Computed values

With HSE06, we obtain for W substituting for V in B2 VRu in Pm-3m (1 in 16) (remark: doubtful: it includes the strain energy of another functional's geometry) a substitution energy of 0.5 eV.
With r2SCAN, we obtain for the point defect Ga_Cu (site 2 of 2) in Cu3SbSe4 in #121 (on 1 of 12 sublattice sites) a density of states within about 0.4 eV of the Fermi level of 0.371 states/eV per atom.
With PBEsol, we obtain for the point defect Si_Al (8-fold site) in ScCu4ZnAl2 in #123 (on 1 of 8 sublattice sites) a density of states within about 0.4 eV of the Fermi level of 0.384 states/eV per atom.
Calculations on the (110) surface of SiS2 in Pna21 (13.9 Å film) with optB88-vdW yield a calculated smallest direct gap of 1.074 eV.